One impact of a neutral 6.8 eV Xe atom on clean Pt(111) (incident at 30° from the normal, on a line that passes 1.76 Å from Pt at the top and 1.02 Å from Pt at the top, slab at 0 K, depths below the host's highest atom, negative above it) was studied in r²SCAN molecular dynamics (remark: one trajectory, not a mean), where its distance from the projectile to its nearest atom (at 1.3 fs) equals 4.44 Å, its distance from the projectile to its nearest atom (at 24 fs) equals 3.79 Å, its distance from the projectile to its nearest atom (at 44.4 fs) equals 3.22 Å, its distance from the projectile to its nearest atom (at 64.9 fs) equals 2.70 Å, its distance from the projectile to its nearest atom (at 86.5 fs) equals 2.28 Å and its distance from the projectile to its nearest atom (at 96.5 fs) equals 2.23 Å.